Computed values

Calculations on half-Heusler SnPtTi with AM05 yield a theoretical band gap of 0.80 eV.